Hf2N5TiZr2 (R-3m) by DFT (PBEsol) => a 3.164 Å, c-axis lattice parameter 38.59 Å, D_calc 9.786 g/cm³, mean nearest-neighbor separation 2.220 Å